Simulation summary

PBEsol+D3 run on BaBiLiSSe2 in Cmcm (remark: doubtful: it includes the strain energy of another functional's geometry) finished: formation energy = -1.3 eV per atom
mBEEF run on CaLa2YIn8 in R3m (remark: doubtful: it includes the strain energy of another functional's geometry) finished: formation energy = -0.5 eV per atom
MS1 run on Sn2SiGeS4Se4 in P-1 (remark: doubtful: it includes the strain energy of another functional's geometry) finished: formation energy = -0.3 eV per atom
DFT (PBEsol) run on LiZrAu4 in F-43m finished: formation energy = -0.2 eV per atom
DFT (PBEsol) run on W7Cr6 in R-3m finished: formation energy = 0.1 eV per atom
HSE06 hybrid DFT run on Pt2Ga2Al in P-3m1 (remark: doubtful: it includes the strain energy of another functional's geometry) finished: formation energy = -0.9 eV per atom
SevenNet-l3i5 (machine-learned potential) run on MgCoGa2 in P2_1/c finished: formation energy = -0.3 eV per atom
MS-PBEl run on Sr2TiRuO6 in Fm-3m finished: formation energy = -2.5 eV per atom
r2SCAN meta-GGA run on La4H3F9 in Cm finished: formation energy = -3.5 eV per atom
DFT-LDA run on BaPt2Zn4 in P4_2/mnm (remark: doubtful: it includes the strain energy of another functional's geometry) finished: formation energy = -0.5 eV per atom
r2SCAN meta-GGA run on Zr5Sc3Pb8 in Cm finished: formation energy = -0.3 eV per atom
OFR2 run on GaAl4P2Sb3 in Cm (remark: doubtful: it includes the strain energy of another functional's geometry) finished: formation energy = -0.3 eV per atom
r2SCAN meta-GGA run on Hf3Cu4Ge2 in P-62m finished: formation energy = -0.5 eV per atom
HSE06 hybrid DFT run on MgZnIn4O8 in R3m finished: formation energy = -1.8 eV per atom
r2SCAN meta-GGA run on Cd2ZnHg5S6Se2 in P1 (remark: doubtful: it includes the strain energy of another functional's geometry) finished: formation energy = -0.4 eV per atom
DFT (PBEsol) run on cubic tin(IV) oxide in Pa-3 finished: formation energy = -1.7 eV per atom [observed: SnO2 (tetragonal, P42/mnm): formation enthalpy -577.63 kJ/mol (298 K)]